Simulation summary

Within DFT-r2SCAN, Ag$_{2}$F$_{3}$ (silver fluoride) [#99] is found to have a formation energy of -1.16 eV/atom.
Within DFT-r2SCAN, intermetallic TiCrRhZn [#216] is found to have a formation energy of -0.46 eV/atom.
Within DFT-r2SCAN, Hf$_{4}$CuGaC$_{2}$ (hafnium copper gallium carbide) [#187] is found to have a formation energy of -0.66 eV/atom.
Ba6PdAg [R-3] was studied in DFT-r2SCAN, where its formation energy equals -0.23 eV/atom.
Within DFT-r2SCAN, YVMnGe2 [I-4m2] is found to have a formation energy of -0.61 eV/atom.
Within DFT-r2SCAN, LaMnGe$_{2}$ (lanthanum manganese germanide) [#11] is found to have a formation energy of -0.63 eV/atom.
Rb$_{2}$Pm$_{2}$PaSe$_{6}$ (rubidium promethium protactinium selenide) [#12] was studied in r²SCAN+rVV10, where its formation energy equals -1.91 eV/atom.
KPuF$_{4}$ (potassium plutonium fluoride) [#123] was studied in r²SCAN+U, where its formation energy equals -3.83 eV/atom.
Within DFT-r2SCAN, intermetallic Co$_{5}$Pt$_{7}$ [#8] is found to have a formation energy of -0.10 eV/atom.
CsTl$_{2}$MnI$_{8}$ (cesium thallium manganese iodide) [#10] was studied in r²SCAN+U+rVV10, where its formation energy equals -0.70 eV/atom.
Tl$_{2}$Ag$_{2}$PaSe$_{4}$ (thallium silver protactinium selenide) [#12] was studied in r²SCAN+rVV10, where its formation energy equals -0.80 eV/atom.
Within r²SCAN+rVV10, C4H6FO6Tb [C2/m] is found to have a formation energy of -1.39 eV/atom.
BaSr$_{2}$MgCl$_{8}$ (barium strontium magnesium chloride) [#10] was studied in r²SCAN+rVV10, where its formation energy equals -2.68 eV/atom.
Within DFT-r2SCAN, NaLi$_{2}$CuS$_{2}$ (sodium lithium copper sulfide) [#72] is found to have a formation energy of -1.12 eV/atom.
Ca$_{3}$TeO$_{4}$Br$_{2}$ [#38] was studied in DFT-r2SCAN, where its formation energy equals -2.46 eV/atom.
BiAsN [#8] was studied in r²SCAN+rVV10, where its formation energy equals 0.06 eV/atom.
Within r²SCAN+rVV10, La$_{2}$Ge$_{2}$Bi [#127] is found to have a formation energy of -0.90 eV/atom.
Within DFT-r2SCAN, NaLiReF$_{6}$ (sodium lithium rhenium fluoride) [#163] is found to have a formation energy of -2.72 eV/atom.
Zr3Rh2AuAl3 [P-62m] was studied in DFT-r2SCAN, where its formation energy equals -0.83 eV/atom.
Within r²SCAN+U, Li$_{3}$FeO$_{4}$ (lithium iron oxide) [#13] is found to have a formation energy of -1.81 eV/atom.
LaGaSi$_{2}$ (lanthanum gallium silicide) [#164] was studied in DFT-r2SCAN, where its formation energy equals -0.51 eV/atom.
Within r²SCAN+U, Cs$_{2}$AgCuF$_{6}$ (cesium silver copper fluoride) [#139] is found to have a formation energy of -2.23 eV/atom.
Within DFT-r2SCAN, CaRh2O6 [P-31m] is found to have a formation energy of -1.32 eV/atom.
Within r²SCAN+U, RbMnNpO$_{6}$ (rubidium manganese neptunium oxide) [#149] is found to have a formation energy of -2.20 eV/atom.